GeS (germanium(II) sulfide), two-dimensional structure, in-plane ε_xx = ε_yy = +1.2% by WC → EA 3.43 eV
Mo2S3Se, sheet by PBEsol (remark: doubtful) → EA 5.31 eV
Y₂Te₂S, two-dimensional structure, cell parameters taken from Bi₂Te₂S by HSE06 → EA 4.72 eV
Ga6Se5S, sheet by LDA → EA 4.00 eV
InS (indium(II) sulfide), two-dimensional structure by SCAN → EA 3.70 eV
BiSbSe3, sheet by HSE06@PBE (remark: doubtful) → EA 4.93 eV
TiSSe, two-dimensional structure by PBEsol (remark: doubtful) → EA 5.81 eV
PtSnS₄, two-dimensional structure by PBEsol → EA 4.84 eV